Calculated properties

| Crystal | Space group | Case | Theory | DOS within ~0.4 eV of E$_F$ [states/eV per atom] |
|---|---|---|---|---|
| Sc3ZnN2 | P63/mmc | Cd substituting for Zn, 1 in 8 | DFT-r2SCAN | 0.463 |